Computed values

compound & system & theory & remark & result \\
\hline
InSb:Mg (F-43m, N_Mg = 9.0×10²⁰ cm⁻³, 6.25% of In sites) & periodic array of neutral dopants, at the undoped r2SCAN+rVV10 lattice, no spin-orbit coupling & TASK on r2SCAN geometries & not checked against measurements & ratio of free-hole concentration to dopant concentration 1 \\
heavily zinc-doped InAlP$_2$ (P-4m2) with 12.5% indium-site substitution (1.4×10²¹ cm⁻³) & ordered alloy, periodic array of neutral dopants, at the undoped r2SCAN lattice, no spin-orbit coupling & HSE06 on r2SCAN geometries & not checked against measurements & ratio of free-hole concentration to dopant concentration 1; calculated undoped host band gap 2.265 eV \\